First-principles data

## H-transfer step from adsorbed SiHN(CH3)2 to the Mo(110) surface, SiHN(CH3)2* → SiN(CH3)2* + H*
harmonic transition-state theory on r2SCAN+rVV10//rev-vdW-DF2 results
remark: the same calculation in rev-vdW-DF2 missed its lab check on barriers
log10 kf(200 °C) in s⁻¹: 13.0
log10 kf(300 °C) in s⁻¹: 13.1
log10 kf(400 °C) in s⁻¹: 13.1
log10 of the backward rate constant in site⁻¹ s⁻¹ at 300 °C and unit coverages: 9.2

## elementary step cyclo[C(CHCH2)CHCHCHCHCH]* + O* -> cyclo[C(CHCH)CHCHCHCHCH]* + OH* on the Ru(10-11) surface
harmonic transition-state theory on optB88-vdW//rev-vdW-DF2 results
remark: the same calculation in rev-vdW-DF2 missed its lab check on barriers
base-10 logarithm of the per-site forward rate constant in s⁻¹ at 200 °C and unit coverages: -1.2
base-10 logarithm of the per-site forward rate constant in s⁻¹ at 300 °C and unit coverages: 1.3
base-10 logarithm of the per-site forward rate constant in s⁻¹ at 400 °C and unit coverages: 3.1
log10 of the backward rate constant in site⁻¹ s⁻¹ at 300 °C and unit coverages: 4.3